First-principles data

4H-SiC (space group P6_3mc, hexagonal), complex of interstitial H and Ti substituting for Si, 4H polytype, charge 0, spin 1/2, on the quasi-cubic site of Si, about Cs symmetry, nucleus: H with 1 C at 1.12 Å and 1 Ti at 1.78 Å, part of the defect, 1.78 Å from the atom with the most spin by PBEsol on HSE06 geometries (remark: this charge is never the stable one) → isotropic ¹H hyperfine coupling a 11.7 MHz, axial ¹H hyperfine coupling b (A∥ = a + 2b) 12.6 MHz, net spin on the atom (in its Voronoi cell) 0.053 electrons
Si0.5Ge0.5(100)-(2×1) slab whose dimer atoms each carry one H, Si atom (in SiH3; bonded to 3 H, and to Si of the surface) of the adsorbed product of the step Si-H* + SiH3(NiPr2) → Si-SiH3* + HNiPr2, coverage 0.82 × 10¹⁴ cm⁻² by r2SCAN ΔSCF on r2SCAN+rVV10 geometries (remark: not checked against measurements; one random arrangement of the alloy; the product may have lower forms) → core-level Si 2p3/2 binding-energy shift (relative to Si bonded to 3 H and N in gaseous SiH3(NiPr2)) -1.65 eV, initial-state part of the Si 2p3/2 shift (relative to Si bonded to 3 H and N in gaseous SiH3(NiPr2)) 0.37 eV, final-state (screening) part of the Si 2p3/2 shift (relative to Si bonded to 3 H and N in gaseous SiH3(NiPr2)) -2.02 eV
a-InGaZnO (In:Ga:Zn = 5:1:3), Zn atom (neighbours O at 2.01, 2.03, 2.05, 2.08, 2.39 and 2.40 Å; nearest metal In at 3.11 Å; 3.78 Å from the defect) at an O vacancy (charge +2; the missing O was bonded to 2 In and 2 Zn; nearest metals Zn at 1.8 Å, Zn at 2.0 Å, In at 2.4 Å, In at 2.4 Å and Ga at 3.1 Å) by r2SCAN ΔSCF (remark: not checked against measurements; a learned potential made the glass; includes a lasting rearrangement of the glass; without the cell's charged background, about 0.2 eV higher per unit of positive charge) → core-level Zn 2p binding-energy shift (relative to its element's mean in the defect-free film) -0.09 eV
monoclinic HfO2 (space group P21/c), Nb on Hf's site next to Y on Hf's site, in its lowest form at each charge by r2SCAN (remark: not checked against measurements) → lowest principal value of the elastic dipole (positive if it expands the crystal) (charge 0) 2.7 eV, middle principal value of the elastic dipole (positive if it expands the crystal) (charge 0) 4.2 eV, highest principal value of the elastic dipole (positive if it expands the crystal) (charge 0) 7.7 eV
N on O's site with added H near the interface of amorphous HfO2 on amorphous In3GaZn2O8, 6.4 Å into the amorphous In3GaZn2O8 from interface 1 by HSE06 (remark: one site in one model; includes a wider rearrangement of the stack; the passivant doesn't stay bonded at the defect; its depth differs with its charge; not checked against measurements) → binding energy (positive if bound) relative to a free H atom (charge +3 before and after) 3.99 eV
Ag in place of one Si atom 5.0 Å below the Si/Ti-terminated TiSi(210) surface, axes b < c < a by RPBE on rescaled rev-vdW-DF2 geometries (remark: the same calculation in rev-vdW-DF2 missed its lab check on pure metals) → substitution energy (Ag taken from solid Ag, Si returned to solid Si) 2.46 eV
zinc-blende GaAs, complex of interstitial Li and C substituting for As, charge 0, atom: Ga with 1 C at 2.10 Å, 3 As at 2.48 to 2.59 Å and 1 Li at 2.62 Å, 2.1 Å from the defect by HSE06 ΔSCF on r2SCAN geometries (remark: such values missed their lab check, which had only other elements; one k-point can split like atoms by about 0.3 eV) → core-level Ga 2p binding-energy shift (relative to the perfect crystal) 0.04 eV
Al(dmap) adsorbed on Al/Cu-terminated η2-CuAl(001) (axes b < c < a), dmap: 1-dimethylamino-2-propoxide by rev-vdW-DF2 → Al-N bond length within the adsorbate 2.09 Å, longest C-N bond length within the adsorbate 1.49 Å
SiGe (F-43m) with 6.25% of the Si atoms replaced by V (1.5×10²¹ cm⁻³), ordered alloy, periodically repeated neutral dopants, lattice constants fixed at the undoped r2SCAN values, no SOC by LAK on r2SCAN geometries (remark: not checked against measurements) → Fermi level below the valence band edge (undoped host with as many holes in jellium) 0.440 eV
HBr on hydroxylated SrO-terminated tetragonal SrTiO3(001) with 3.3 μ2-OH (Sr–OH–Sr) and 3.3 lattice OH per nm², coverage 0.83 per nm², reacted: split into Br (on Sr) and H (on O), 1 Br-H bond opened by ωB97M-V//r2SCAN+rVV10 (remark: not checked against measurements; the real surface's reconstruction is left out; the surface is metastable, as it has a lower form; other products may be lower) → reactive adsorption energy from the gas (negative if exothermic) -2.31 eV
θ-Al2O3 (space group C2/m, monoclinic), complex of Mg substituting for Al and Ga substituting for Al, charge +1, spin 1, on the Al site with 4 O at a mean 1.77 Å and the Al site with 6 O at a mean 1.93 Å, about C1 symmetry, nucleus: O with 3 Al at 1.77 to 1.87 Å, 2.63 Å from the atom with the most spin by HSE06 → net p spin on the atom (in its PAW sphere) 0.051 electrons
N2H4* → NH2NH* + H* on Mo(321) precovered with 3.0 (CH3)3CN/nm², cell cross-section 1.67 nm^2 by r2SCAN+rVV10//rev-vdW-DF2 (remark: the same calculation in rev-vdW-DF2 missed its lab check on clean surfaces' barriers; the layer has a lower arrangement that the search missed; the search may have missed a lower arrangement of the layer; the clean surface's cell may differ in width) → energy of the transition state less that on the clean surface, both relative to the gas 0.22 eV
product complex for the gas-phase ligand-exchange reaction WCl5 + Ga(CH3)3 → W(CH3)Cl4 + Ga(CH3)2Cl, S = 1/2 by ωB97X-D3(BJ) → Ga-Cl distance (bond that the reaction forms) 2.34 Å, Ga-Cl Mayer bond order (bond that the reaction forms) 0.56
HF2⁻-induced Ge–O bond breaking in the oxidized-SiGe model compound Ge(OH)3-OSiH3 in water, 2 extra explicit H2O, [etchant] = 1 M, associative pathway by ωB97M-V/SMD//B3LYP-D4 (remark: this method missed its lab check) → Gibbs energy barrier at 25 °C (largest rise from the reactants or any minimum reached first) 35.0 kJ/mol, log10 of the Eyring rate per bond in s⁻¹ (25 °C, 1 mol/L of etchant) 6.7, log10 of the second-order Eyring rate constant per bond in L mol⁻¹ s⁻¹ (25 °C, dilute limit) 6.7
reactant complex of the gas-phase protolysis Pt(CH3)(cod)Cl + HCl → Pt(cod)Cl2 + CH4, singlet; cod: 1,5-cyclooctadiene by ωB97M-V//ωB97X-D3(BJ) (remark: not checked against measurements) → enthalpy at 298 K relative to the separated reactants -31.1 kJ/mol
α-cristobalite SiO2(101) with 4.9 single silanols per nm², band of the O-H stretch of weakly hydrogen-bonded OH bonded to Si (the lower in wavenumber of 2 such; one mode per cell) at the reacting site before the step O-H* + Si(nPr)Cl3 → O-Si(nPr)Cl2* + HCl, 1.6 nm² cell by rev-vdW-DF2 (remark: such values missed their lab check in r2SCAN+rVV10) → harmonic wavenumber 3540 cm-1
O vacancy in the interfacial region between an amorphous Al2O3 film and the ZnO(11-20) substrate, 1.3 Å from interface 2 in a-Al2O3, coordinated by 2 Al and 1 Zn by HSE06 (remark: one site in one model; one charge is only metastable; a lower structure may be missing; this method missed its lab check) → transition level above valence band of ZnO (+2/0) 3.53 eV, transition level below conduction band of ZnO (+2/0) -1.00 eV, transition level above valence band of amorphous Al2O3 (+2/0) 4.05 eV, transition level below conduction band of amorphous Al2O3 (+2/0) 1.39 eV
isolated Sc atom on substrate-free 1T-TiS2 single layer with a cross-layer S vacancy pair on nearest-neighbour top and bottom sites, in its adsorbed configuration by r2SCAN+rVV10 (remark: this method missed its lab check) → distance from the sheet's mid-plane 2.21 Å
clean (100) surface of MgO, ligand transfer O* + MoF6 → O-MoF5* + F*, which hands F to a top Mg atom (originally bonded to 5 O), 1.41 nm^2 surface supercell by rev-vdW-DF2//r2SCAN+rVV10 (remark: not checked against measurements; includes a rearrangement of the surface; its electronic state is in doubt; the path was followed in a higher electronic state) → reaction energy (from the separated reactants to the product) -0.73 eV
CH2CH2OH adsorbed on Ru(0001) with a precoverage of 9.8 CO nm⁻², cell cross-section 1.02 nm^2 by rev-vdW-DF2 → shortest bond from adsorbate C to surface Ru 2.19 Å, shortest bond from adsorbate H to surface Ru 1.93 Å, shortest bond from adsorbate O to surface Ru 2.16 Å, longest C-H bond length within the adsorbate 1.15 Å, C-C bond length within the adsorbate 1.51 Å, C-O bond length within the adsorbate 1.45 Å
cubic GaP, Ta substituting for Ga, charge 0, spin 1, about Td symmetry, nucleus: P with 3 Ga at 2.37 Å and 1 Ta at 2.42 Å, 2.42 Å from the atom with the most spin, mean of 4 alike by DD-PBE0 on HSE06 geometries → net spin on the atom (in its Voronoi cell) 0.051 electrons
β-Si3N4(0001) covered with NH2 (6.0 nm⁻²) and NH (6.0 nm⁻²), band of the less bonded N-H stretch of hydrogen-bonded NH2 bonded to Hf and Si (one mode per cell) at the reacting site before the step N-HfCl2(NH2)* + NH3 → N-HfCl(NH2)2* + HCl (earlier: HfCl4 binds at N-H and loses Cl as HCl, then NH3 replaces the grafted group's Cl with NH2, releasing HCl), supercell cross-section 1.5 nm² by rev-vdW-DF2 (remark: such values missed their lab check in r2SCAN+rVV10) → harmonic wavenumber 3407 cm-1
near-interface O vacancy in SiO2/GaN(1-100), 0.7 Å into the amorphous SiO2 from interface 1, total charge 0, reaction: the O vacancy + H2 → 2 H on its cations by r2SCAN (remark: one path at one site in one model; an end point may not be fully relaxed; the path dips below its end; the end differs between HSE06 and r2SCAN; not checked against measurements) → energy of the final state relative to the neutral site alone and H2 in the gas 1.26 eV
aqueous Zr-O scission with H2O2 as the etching species (no O-O cleavage, Zr(OH)2F-OZr(OH)3 cluster for ZrO2), plus 3 explicit H2O, etchant conc. 1 M, route beginning with attachment of the incoming group to the metal by r2SCAN-D4/SMD//B3LYP-D4 (remark: this method missed its lab check; in ωB97M-V/SMD it lies below a neighboring minimum, so is no barrier from that side; includes the metal's uptake of water; the metal may hold too few waters; forms with a further bridge, which can be much lower, were left out) → Gibbs energy of the third transition state relative to the separated reactants (H transfer, 25 °C) -107.1 kJ/mol
GaN(10-10), with one NH2 on each top Ga and one H on each top N, surface N atom (bonded to 2 H and Ga, and to Mo of the adsorbate; donating an H bond to N; level with the adsorbate-free surface's top heavy atom) beside intact adsorbed MoO2Cl2, coverage 1.01 per nm² by r2SCAN on r2SCAN+rVV10 geometries → Bader charge of N (ground state) -1.35 e, Bader charge of N (with the core hole, counting its charge) -1.31 e
the reaction cyclo[CH(CH2CH3)CH2CH2CH2CH2]* → cyclo[C(CH2CH3)CH2CH2CH2CH2]* + H* on Al-terminated NiAl(100) by harmonic transition-state theory on RPBE//rev-vdW-DF2 (remark: further bonds break past the saddle; the reactant is unbound in this method, so this means little) → log10 of the forward rate constant in s⁻¹ (200 °C) 0.7, log10 of the forward rate constant in s⁻¹ (300 °C) 2.7, log10 of the forward rate constant in s⁻¹ (400 °C) 4.1
H interstitial in 3:1:2 (In:Al:Zn) amorphous In-Al-Zn oxide, site-averaged value by HSE06 (relaxed in HSE06) (remark: a learned potential made the glass; probably too shallow; leaves out levels buried in the valence band, so may be too shallow) → filled Kohn-Sham level of H relative to the conduction band minimum (charge -1) -1.97 eV
gas-phase dissociation BMe3(thf)⁺ → BMe2(thf)⁺ + CH3, thf: tetrahydrofuran by ωB97M-V//ωB97X-D3(BJ) (remark: not checked against measurements) → dissociation energy at 0 K 0.06 eV
gas-phase ligand exchange NbH3Cp2 + Al(CH3)3 → NbH3(CH3)Cp + Al(CH3)2Cp by ωB97M-V//ωB97X-D3(BJ) → Eckart tunneling factor at the highest transition state (100 °C) 1, Eckart tunneling factor at the highest transition state (200 °C) 1, Eckart tunneling factor at the highest transition state (300 °C) 1, Eckart tunneling factor at the highest transition state (400 °C) 1
IrF6 on Al/Ir-terminated IrAl(110) with 15.6 preadsorbed Ir atoms per nm², cell cross-section 1.02 nm^2 by optB88-vdW//rev-vdW-DF2 (remark: the same calculation in rev-vdW-DF2 missed its lab check on clean surfaces) → adsorption energy (negative if bound) -2.73 eV
HCl + Sn(OH)3(OSnF3) → SnF3Cl + Sn(OH)4 (in water), undissociated solutes at 1 mol L⁻¹ in pure water, no explicit solvent molecules by DLPNO-CCSD(T)/CBS//B3LYP-D4 plus ωB97M-V/SMD solvation (remark: checked against only a few measurements) → Gibbs energy of reaction at 25 °C -45.0 kJ/mol
WSe2 (monolayer), one impact of a neutral 50 eV Ar atom, θ = 0°, impact parameters 1.12 Å to the topmost Se and 1.16 Å to W 1.7 Å below the top, T = 0 K, depth z positive into the slab from the highest host atom, z < 0 above it by r2SCAN molecular dynamics (remark: one trajectory, not a mean) → kinetic energy of the projectile (at 0.8 fs) 50.02 eV, kinetic energy of the projectile (at 5 fs) 49.93 eV, kinetic energy of the projectile (at 9.2 fs) 49.17 eV, kinetic energy of the projectile (at 13.5 fs) 45.40 eV, kinetic energy of the projectile (at 18.1 fs) 33.86 eV, kinetic energy of the projectile (at 20.2 fs) 27.51 eV